compound	space group	case	method	remark	result	experimental value
rhombohedral CS2	R-3c	-	B3LYP	-	computed smallest direct gap 4.307 eV	-
NaGeSb	P63mc	+2% biaxial strain in the (0001) plane	HSE06	-	computed smallest direct gap 0.515 eV; strain energy Es 5.737 meV per atom; mean biaxial stress (tension positive) 1.576 GPa	-
monoclinic BaSiTe3	C2/m	-	revM11	-	computed smallest direct gap 6.104 eV	-
monoclinic RbAuICl	Cm	at the lattice parameters of KAuICl	LDA	-	computed smallest direct gap 3.099 eV	-
tetragonal AuGaTe2	I-42d	-	HSE06	-	computed smallest direct gap 0.263 eV	-
tetragonal Mg3BN3	P4/mmm	+3% biaxial (001) strain at constant perpendicular cell length	LDA	doubtful: the gap is so narrow that the bands may be crossed or inverted	computed smallest direct gap 0.344 eV	-
AlB2N3	I-4m2	at 12 GPa	mBJ	-	computed smallest direct gap 5.067 eV	-
trigonal ZnSe	P3m1	+1% (0001) biaxial strain	r2SCANh	-	computed smallest direct gap 2.412 eV	unstrained ZnSe (F-43m): band gap = 2.7 eV (bulk)
rhombohedral ordered Ga0.5Al0.5BN2	R3m	+2% biaxial (0001) strain at constant perpendicular cell length	HSE06	-	computed smallest direct gap 4.935 eV	-
monoclinic ordered In0.75Ga0.25P0.75As0.25	Cm	-	HSE06	-	computed smallest direct gap 1.126 eV	-
trigonal Al6P2AsSb3	P3m1	at the lattice parameters of Ga6P2AsSb3	r2SCAN0	-	computed smallest direct gap 2.002 eV	-
Mg3CdO4	Imm2	on the lattice of Mg3ZnO4	HSE06	-	computed smallest direct gap 3.948 eV	-
orthorhombic Cs3InP2	Ibam	-	sX-LDA	-	computed smallest direct gap 0.763 eV	-
monoclinic LaAuS2	P2_1/m	+3.6% strain applied along the [100] axis	HSE06	-	computed smallest direct gap 2.309 eV	-
rhombohedral ordered Zn0.5Mg0.5Se0.25Te0.75	R3m	+2% strain applied along the [11-20] axis	AM05	-	computed smallest direct gap 1.617 eV	-
Al2BP3	I-4m2	-	WC	-	computed smallest direct gap 0.997 eV	-